Computed values

## ScRhAu2 in #123
PBEsol+DMFT results
calculated energy band gap: 0.00 eV